{"formula": "W (110), bare", "case": "MoF6 adsorbed on a full inhibitor layer of acetylacetone (enol) (bound by Hacac → C5H7O2* + ½ H2; 2.7 per nm²), less one molecule per cell,, 1.48 nm² supercell", "xc": "transition-state theory on rev-vdW-DF2//r²SCAN+rVV10", "remark": "not checked against measurements; with estimated vibrations", "Arrhenius activation energy of molecular desorption at 400 °C [eV]": 3.07, "log10(k_des/s⁻¹) for molecular desorption at 250 °C": -13.0, "log10(k_des/s⁻¹) for molecular desorption at 400 °C": -6.4, "log10(k_des/s⁻¹) for molecular desorption at 550 °C": -2.2}
{"formula": "methylated amorphous SiO2 (a model of SiOCH), with 2.8 Si-CH3 and 1.4 OH per nm²", "case": "(1-ethyl-1,4-cyclohexadiene)(ethylbenzene)ruthenium adsorbed on a full inhibitor layer of butylphosphonic acid (bound by BuPO3H2 + OH* → PC4H10O3* + H2O; 0.7 per nm²), 1.45 nm² cell", "xc": "transition-state theory on r²SCAN+rVV10", "remark": "not checked against measurements; one patch of a glass that a learned potential made; the slab may have a lower form; with estimated vibrations", "Arrhenius activation energy of molecular desorption at 250 °C [eV]": 0.77, "log10 of the pre-exponential factor for molecular desorption in s⁻¹ at 250 °C": 19.1, "log10(k_des/s⁻¹) for molecular desorption at 150 °C": 9.9, "log10(k_des/s⁻¹) for molecular desorption at 250 °C": 11.7, "log10(k_des/s⁻¹) for molecular desorption at 350 °C": 12.8}
{"formula": "Ru (0001), bare", "case": "RuO4 adsorbed on a full inhibitor layer of acetylacetone (enol) (bound by Hacac → C5H7O2* + ½ H2; 2.5 per nm²), 1.57 nm² supercell", "xc": "transition-state theory on rev-vdW-DF2//r²SCAN+rVV10", "remark": "not checked against measurements; its electronic state is in doubt; with estimated vibrations", "Arrhenius activation energy of molecular desorption at 250 °C [eV]": 1.39, "log10(k_des/s⁻¹) for molecular desorption at 150 °C": 1.1, "log10(k_des/s⁻¹) for molecular desorption at 250 °C": 4.3, "log10(k_des/s⁻¹) for molecular desorption at 350 °C": 6.5}
{"formula": "non-crystalline Si3N4 with 4.3 surface NH2 and 4.3 surface NH per square nanometer", "case": "tris(dimethylamino)(methyl)silane adsorbed, 1.16 nm² supercell", "xc": "transition-state theory on rev-vdW-DF2//r²SCAN+rVV10", "remark": "not checked against measurements; one patch of a glass that a learned potential made; the slab has a lower form", "Arrhenius activation energy of molecular desorption at 250 °C [eV]": 0.58, "log10(k_des/s⁻¹) for molecular desorption at 150 °C": 11.4, "log10(k_des/s⁻¹) for molecular desorption at 250 °C": 12.8}
{"formula": "hydroxylated monoclinic ZrO2(-111), with 4.5 bridging OH per nm²", "case": "MoCl5 adsorbed on a full inhibitor layer of butanethiol (bound by BuSH + OH* → C4H9S* + H2O; 3.0 per nm²), 1.33 nm² cell", "xc": "transition-state theory on rev-vdW-DF2//r²SCAN+rVV10", "remark": "not checked against measurements; with estimated vibrations", "Arrhenius activation energy of molecular desorption at 400 °C [eV]": 1.97, "log10(k_des/s⁻¹) for molecular desorption at 250 °C": -1.2, "log10(k_des/s⁻¹) for molecular desorption at 400 °C": 3.0, "log10(k_des/s⁻¹) for molecular desorption at 550 °C": 5.7}
{"formula": "amorphous HfO2 with 6.7 OH per nm²", "case": "butanethiol adsorbed, 1.19 nm² cell", "xc": "transition-state theory on r²SCAN+rVV10", "remark": "not checked against measurements; one patch of a glass that a learned potential made", "Arrhenius activation energy of molecular desorption at 250 °C [eV]": 0.99, "log10 of the pre-exponential factor for molecular desorption in s⁻¹ at 250 °C": 17.9, "log10(k_des/s⁻¹) for molecular desorption at 150 °C": 6.0, "log10(k_des/s⁻¹) for molecular desorption at 250 °C": 8.3, "log10(k_des/s⁻¹) for molecular desorption at 350 °C": 9.8, "log10(k_des/s⁻¹) for molecular desorption at 450 °C": 10.9}
{"formula": "pristine (100) surface of TiN", "case": "WCl5 adsorbed on a full inhibitor layer of aniline (bound by aniline → C6H6N* + ½ H2; 4.5 per nm²), 1.78 nm² supercell", "xc": "transition-state theory on r²SCAN+rVV10", "remark": "not checked against measurements; its electronic state is in doubt; the adsorbed precursor is ionized, so this holds only at about one per cell; with estimated vibrations", "Arrhenius activation energy of molecular desorption at 400 °C [eV]": 0.67, "log10 of the pre-exponential factor for molecular desorption in s⁻¹ at 400 °C": 17.0, "log10(k_des/s⁻¹) for molecular desorption at 250 °C": 10.4, "log10(k_des/s⁻¹) for molecular desorption at 400 °C": 11.9, "log10(k_des/s⁻¹) for molecular desorption at 550 °C": 12.8}
{"formula": "amorphous Al2O3 with 7.2 OH/nm²", "case": "bis(ethylcyclopentadienyl)ruthenium adsorbed on a full inhibitor layer of ethanol (bound by EtOH + OH* → C2H5O* + H2O; 5.4 per nm²), 1.11 nm² supercell", "xc": "transition-state theory on HSE06-D3(BJ)//r²SCAN+rVV10", "remark": "not checked against measurements; one patch of a glass that a learned potential made; the slab has a lower form; with estimated vibrations", "Arrhenius activation energy of molecular desorption at 250 °C [eV]": 0.63, "log10(k_des/s⁻¹) for molecular desorption at 150 °C": 10.7, "log10(k_des/s⁻¹) for molecular desorption at 250 °C": 12.2}